Simulation summary

formula, symmetry, case, theory, remark, result
"a-InGaZnO4 (low density, 4.75 g/cc)", -, "In atom (neighbours O at 2.05, 2.07, 2.10, 2.17 and 2.35 Å; nearest metal Zn at 2.91 Å; 4.66 Å from the defect) at interstitial H (charge 0; as H on metal; nearest metals Zn at 1.7 Å, Ga at 2.0 Å, Zn at 3.3 Å, Zn at 3.7 Å and In at 3.7 Å)", LAK on r²SCAN geometries, a learned potential made the glass; the structure isn't a minimum in HSE06; this form is never the stable one in HSE06, atomic s spin population ρs in the PAW sphere -0.002 electrons; p component of the local spin magnetization in the PAW sphere -0.003 electrons; on-site d spin population (PAW sphere) 0.002 electrons
Sr replacing Al at the 180° (10-10) DW in wurtzite-phase AlN, -, "the zigzag inversion boundary IDB*, charge -1, one defect per 93 Å² of wall, wall moving held flat", HSE06 on r²SCAN+rVV10 geometries, not checked against measurements, "barrier to domain-wall motion in the defect-free reference, same wall area 3.071 eV"
"model native oxide of W: a-WO3, 4.1 OH nm⁻²", -, "reaction H2 → H* + H*, 1.46 nm² cell, gas at 10 Pa", transition-state theory on rev-vdW-DF2//r²SCAN+rVV10, r2SCAN+rVV10 missed its lab check on barriers; one patch of a glass that a learned potential made; with estimated vibrations, "log10 of the surface reaction rate constant relative to the adsorbed state, k in s⁻¹, T = 250 °C -4.2"
Zr4Al3, P6/mmm, 0.2 at.% excess Al, r²SCAN + transition-state theory with r²SCAN vibrations, this method missed its lab check on diffusion in compounds; leaves out a mechanism that could be faster; a lower path may exist, "Arrhenius activation energy of the c-axis mass-transport diffusion coefficient of complete formula units (not a tracer coefficient) at 300 °C 4.52 eV; log10 Dc of whole formula units (Dc in cm²/s, net transport along c, not tracer) at 100 °C -61.0; log10 Dc of whole formula units (Dc in cm²/s, net transport along c, not tracer) at 300 °C -39.6; log10 Dc of whole formula units (Dc in cm²/s, net transport along c, not tracer) at 400 °C -33.7; frequency factor D0 for net mass transport of complete formula units along [001], not tracer diffusion 1 cm²/s; c-axis activation volume for net diffusive transport of whole formula units (not tracer diffusion) 0.40 atomic volumes"